Q: What does PBEsol give for WMoN<sub>3</sub>F<sub>3</sub> (Cm, monoclinic)?
A: The a is 7.775 Å, the lattice parameter b is 7.947 Å, the unit cell dimension c is 3.941 Å, the calculated density is 5.167 g/cm^3, the average nearest-neighbour interatomic distance is 1.844 Å and the lattice parameter β (conventional cell) is 90.66 °.